With DFT (r2SCAN), we obtain for a Zn atom (bonded to 4 O; 3.69 Å from the defect) at an O vacancy holding one H (charge +1; as H on metal; the missing O was bonded to 2 In, 1 Ga and 1 Zn; nearest metals Ga at 1.8 Å, Zn at 2.2 Å, In at 2.6 Å, In at 2.8 Å and Ga at 3.3 Å) in a-InGaZnO4 (cooling rate 270 K/ps) (remark: not checked against measurements; a learned potential made the glass; without the cell's charged background, about 0.2 eV higher per unit of positive charge; with the core hole its sign may differ) an initial-state Zn 1s binding-energy shift (relative to its element's mean in the defect-free film) of 0.04 eV and an initial-state Zn 1s binding-energy shift (relative to the same atom without the defect) of -0.26 eV.